DFT results

With r²SCAN+rVV10, we obtain for one Kr atom in a-Y2Si2O7 (at one cell's bottleneck, in a ring of 2 Y, 5 Si and 7 O atoms, centred 1.41 Å from the nearest atom of the undisturbed glass, closest contact Kr to O 2.57 Å, at the transition state) (remark: a learned potential made the glass; bonds of the glass change; a lower path may be missing) a Bader charge of Kr of 0.02 e, a largest displacement of an atom of the glass of 1.67 Å, a strain energy of the glass of 3.04 eV and a strain energy that stays once the gas is removed of 0.54 eV.